First-principles data

Task: estimate the transition-state theory on ωB97M-V//r2SCAN+rVV10 result for the reaction Mo(CO)6 → Mo(CO)5* + CO at a full inhibitor layer of methanesulfonic acid (bound by MeSO3H + OH* → CH3SO3* + H2O; 3.4 per nm²) on amorphous SiO2 with 4.1 OH per nm² (1.45 nm² cell, gas at 10 Pa) (remark: not checked against measurements; one patch of a glass that a learned potential made; the slab has a lower form; with estimated vibrations).
Answer: log10 of the net rate per site in s⁻¹, ignoring competing reactions (150 °C) -14.9, log10 of the net rate per site in s⁻¹, ignoring competing reactions (250 °C) -12.1 and log10 of the net rate per site in s⁻¹, ignoring competing reactions (350 °C) -10.2

Q: What does r2SCAN+rVV10//rev-vdW-DF2 give for the dissociation of adsorbed CH3CH(CH3)C(CH3)CH3 into adsorbed CH3C(CH3)C(CH3)CH3 and H on Ru(10-11) (remark: the same calculation in rev-vdW-DF2 missed its lab check)?
A: The activation barrier from the adsorbed reactant is 0.01 eV.

Task: estimate the LAK with a full core hole on r2SCAN geometries result for an O atom (neighbours Zn at 1.91 Å (which has 4 O), Zn at 1.95 Å (3 O), Zn at 2.05 Å (4 O), In at 2.23 Å (5 O); 2.68 Å from the defect) at an O vacancy (charge 0; the missing O was bonded to 2 In, 1 Ga and 1 Zn; nearest metals Ga at 1.6 Å, In at 1.9 Å, Zn at 2.0 Å, In at 2.3 Å and In at 3.6 Å) in amorphous InGaZnO4 cooled from the melt at 270 K/ps (1 eV smearing, energy calibration from the experimental ZnO peak position) (remark: not checked against measurements; a learned potential made the glass).
Answer: peak cross-section of the O K-edge absorption (1st of 4 peaks) 1.08 Mb, peak cross-section of the O K-edge absorption (2nd of 4 peaks) 0.62 Mb, peak cross-section of the O K-edge absorption (3rd of 4 peaks) 0.41 Mb and peak cross-section of the O K-edge absorption (4th of 4 peaks) 0.42 Mb

Task: estimate the HSE06 on r2SCAN geometries result for an In atom (neighbours O at 2.10, 2.11, 2.27 and 2.31 Å; nearest metal Zn at 3.11 Å; 1.95 Å from the defect) with the most spin in its sphere at an O vacancy (charge +1; the missing O was bonded to 2 In and 2 Zn; nearest metals In at 2.0 Å, Zn at 2.0 Å, In at 2.5 Å, Zn at 2.6 Å and Zn at 3.5 Å) in In-Ga-Zn oxide (amorphous, 1:1:2 metal atomic ratio) (remark: a learned potential made the glass; this form is never the stable one in HSE06).
Answer: net s spin on the atom (in its PAW sphere) 0.174 electrons, net p spin on the atom (in its PAW sphere) 0.111 electrons and net d spin on the atom (in its PAW sphere) 0.002 electrons

Q: What does r²SCAN give for a Zn atom (bonded to 4 O; 3.80 Å from the defect) at interstitial H (charge -1; as H on metal; nearest metals Zn at 1.7 Å, Zn at 1.8 Å, In at 2.1 Å, Zn at 3.1 Å and Zn at 3.7 Å) in amorphous indium zinc oxide with an atomic In:Zn ratio of 1:2 (remark: not checked against measurements; a learned potential made the glass; usually not the lowest form at this charge; without the cell's charged background, about 0.2 eV higher per unit of positive charge; with the core hole its sign may differ)?
A: The initial-state Zn 1s binding-energy shift (relative to its element's mean in the defect-free film) is -0.21 eV and the initial-state Zn 1s binding-energy shift (relative to the same atom without the defect) is -0.14 eV.

Task: estimate the ωB97M-V//r2SCAN+rVV10 result for the reaction In(CH3)3(g) + H* → In(CH3)2* + CH4(g) (exchange with a surface group; the molecule's C atom bonds to the surface group's H atom, and the rest of the molecule stays on the surface) at a surface N adatom on H-covered GaN(0001) with a 2×2 N-adatom reconstruction (cell cross-section 1.05 nm² parallel to the surface) (remark: not checked against measurements).
Answer: activation barrier (from the adsorbed state) 1.54 eV, transition-state energy (relative to the separated reactants) 0.62 eV, reverse barrier (from the adsorbed products) 1.71 eV and overall barrier (largest rise from any state to a later one, desorption included) 1.54 eV

Q: What does ωB97M-V//ωB97X-D3(BJ) give for the gas-phase ion-pair formation e⁻ + WOBr2 → WOBr⁺ + Br⁻ + e⁻ (remark: not checked against measurements; a ground state's spin is unsure)?
A: The thermochemical threshold energy at 0 K is 9.18 eV.

Task: estimate the HSE06 result for C_O-Cu_i in monoclinic HfO2 (lowest-energy structure taken separately for each charge) (remark: not checked against measurements).
Answer: lowest principal value of the elastic dipole (positive if it expands the crystal) (charge -1, Fermi level at the valence band top) 11.2 eV, middle principal value of the elastic dipole (positive if it expands the crystal) (charge -1, Fermi level at the valence band top) 13.4 eV and highest principal value of the elastic dipole (positive if it expands the crystal) (charge -1, Fermi level at the valence band top) 21.3 eV

Q: What does r2SCAN-D4//PBE0-D3(BJ) give for the gas-phase reaction WHCl3 → WCl2 + HCl (remark: not checked against measurements; the products need a change of spin)?
A: The activation enthalpy at 298 K (one step) is 310.8 kJ/mol.

Q: What does optB88-vdW//r2SCAN+rVV10 give for an inhibitor layer of N,N-dimethylaniline (bound by PhNMe2 → C8H10N* + ½ H2) on clean Cu(111) surface (cell footprint 1.48 nm²) (remark: r2SCAN+rVV10 missed its lab check on layers' densities and losses; this layer may not form)?
A: The reaction energy per added molecule (from 0 to 0.7 per nm²) is -0.26 eV and the reaction energy per added molecule (from 0.7 to 1.3 per nm²) is -0.24 eV.

Task: estimate the rev-vdW-DF2 result for the reaction RhCl(CO)2* + AlI3* → AlClI3* + Rh(CO)2* on the Al/Rh-terminated RhAl(110) surface (remark: this method missed its lab check; close to its periodic image, so may depend on the cell's size; no saddle, as the path falls straight to the products).
Answer: energy of the proposed path's top above the separately adsorbed reactants 2.20 eV

Task: estimate the rev-vdW-DF2 result for Br in place of one Si atom 0.6 Å below the Ni-terminated δ-Ni2Si(100) surface (axes b < a < c, Br relaxes off the site).
Answer: height of Br above the clean surface's top atoms 0.87 Å, displacement of Br from the lattice site 1.48 Å, distance from Br to the nearest Ni 2.41 Å, Bader charge of Br -0.37 e and largest displacement of a host atom 0.19 Å

Q: What does HSE06//r2SCAN+rVV10 give for the removal of one surface atom as GeO(g) on initially clean Ge(100)-p(2×2) with buckled dimers after adsorption of 3.1 O atoms per nm² (simulation cell with a 1.28 nm² cross-section parallel to the surface) (remark: not checked against measurements; a rebuilt layer, which a real surface needn't reach; an upper bound)?
A: The removal energy (at the easiest site found, with any ligands taken from the surface) is 2.44 eV.

Task: estimate the BEEF-vdW on rev-vdW-DF2 geometries result for an ordered monolayer of the thiol C6H5F9S (R-SH → RS* + H*, R = 1H,1H,2H,2H-perfluorohexyl, H* on a surface anion) on clean Cu2O(111) (2.15 molecules/nm², 2 per cell) (remark: not checked against measurements; a non-stoichiometric surface may be more stable; includes a rearrangement of the surface).
Answer: reaction energy per molecule (from the uncoated surface and the gas, negative if favourable) -2.16 eV

Task: estimate the HSE06 result for near-interfacial V_O in model 2 of an amorphous SiO2/InGaZnO4 bilayer, both layers amorphous (0.4 Å into the amorphous SiO2 from interface 1, total charge +2, reaction: H in the O vacancy + H on a nearby anion → the vacancy + H2) (remark: one path at one site in one model; not checked against measurements).
Answer: reaction energy (final less initial state) 1.91 eV

Q: What does r2SCAN+rVV10 give for TiBr4 on an otherwise clean Ir(111) surface (molecular adsorption, coverage 0.98 nm⁻²)?
A: The deformation energy of the surface is 0.27 eV, the deformation energy of the adsorbate is 2.98 eV, the interaction energy of the deformed adsorbate and surface is -6.11 eV, the nonlocal dispersion term of the adsorption energy is -0.94 eV, the zero-point energy change on adsorption is 0.01 eV and the highest harmonic wavenumber of the adsorbate is 330 cm-1.